## baddeleyite (zirconia), Zr vacancy, charge -1, spin 1/2, about C1 symmetry, nucleus: Zr with 7 O at 2.04 to 2.39 Å, 3.34 Å from the atom with the most spin
HSE06 results
remark: the state is in doubt; the isotropic part lacks core polarization
axial hyperfine parameter b of ⁹¹Zr (defined by A∥ = a + 2b): -0.20 MHz

## HfZrO4 [Pc], C on O's site next to a vacancy of O, polar orthorhombic phase, Hf and Zr in alternate (001) planes, charge +3, spin 1/2, on the O site with 1 Hf and 2 Zr at a mean 2.11 Å and the O site with 2 Hf and 1 Zr at a mean 2.11 Å, about C1 symmetry, nucleus: Zr with 7 O at 2.09 to 2.29 Å, 3.18 Å from the atom with the most spin
PBEsol on HSE06 geometries results
remark: the isotropic part lacks core polarization
axial hyperfine parameter b of ⁹¹Zr (defined by A∥ = a + 2b): -3.32 MHz